Calculated properties

| Formula | Space group | System | Functional | Formation energy [eV] |
|---|---|---|---|---|
| ordered In0.5Ga0.5As | No. 156 | neutral As vacancy (VAs) (site 6 of 6), 36-atom cell, from the pure elements | PBEsol | 2.61 |